Calculated properties

Boltzmann equation in r²SCAN+rVV10, with S's mass set to 79 run on B3 magnesium sulfide, temperature: 300, mass of: S, mass: 79.0 finished: mean lattice thermal conductivity at 300 K by the Boltzmann equation in r2SCAN, with one element's mass changed = 36.20 W/(m K), lattice thermal conductivity in its best direction at 300 K by the Boltzmann equation in r2SCAN, with one element's mass changed = 36.20 W/(m K), lattice thermal conductivity in its worst direction at 300 K by the Boltzmann equation in r2SCAN, with one element's mass changed = 36.20 W/(m K), ratio of the best direction's lattice thermal conductivity to the worst's at 300 K by the Boltzmann equation in r2SCAN, with one element's mass changed = 1.00, mean lattice thermal conductivity with one isotope of each element at 300 K by the Boltzmann equation in r2SCAN, with one element's mass changed = 38.37 W/(m K), mean width of the phonons, as a share of their frequency, at 300 K by the Boltzmann equation in r2SCAN, with one element's mass changed = 0.7 %